Computed values

bare β-Si3N4(0001), C atom (in C12H9Co2O6; bonded to O and Co, and to N of the surface; one of 2 alike) of reacted dicobalt hexacarbonyl tert-butylacetylene (split into C12H9Co2O6 (on N and Si) and H (on N)), coverage 0.67 per nm² by r2SCAN ΔSCF on r2SCAN+rVV10 geometries (remark: not checked against measurements; the surface is metastable, as it has a lower form; other products may be lower) => initial-state part of the C 1s shift (relative to C bonded to O and Co in gaseous CCTBA, a mean over 6 such atoms) 0.95 eV
hydroxylated (-111) surface of monoclinic HfO2 with 2.3 terminal and 2.3 bridging OH groups per nm², C atom (in C4H12N2Sb; bonded to 3 H and N; 1.2 Å above the adsorbate-free surface's top heavy atom) of the adsorbed product of the step O-H* + Sb(NMe2)3 → O-Sb(NMe2)2* + HNMe2, coverage 0.76 per nm² by r2SCAN ΔSCF on r2SCAN+rVV10 geometries (remark: not checked against measurements; the product may have lower forms) => initial-state part of the C 1s shift (relative to C bonded to 3 H and N in gaseous Sb(NMe2)3) 0.67 eV